DFT results

formula, case, functional, intrinsic atomic orbital (IAO) charge of the Ca atom [e], intrinsic atomic orbital (IAO) charge of the NH2OH ligand [e], mean IAO fragment charge per aquo ligand [e], intrinsic atomic orbital (IAO) charge of the hydroxo ligand [e], partial charge on the most positive H atom from intrinsic atomic orbital analysis [e]
Ca(NH2OH)(OH)(H2O)6⁺ (aq), "dodecahedral, singlet, ligand bound by 1 amine N, protonated at O on N; ligand, in any protonation state: hydroxylamine", ωB97M-V/SMD//B3LYP-D4 with no outer waters, 1.75, -0.12, 0.02, -0.77, 0.423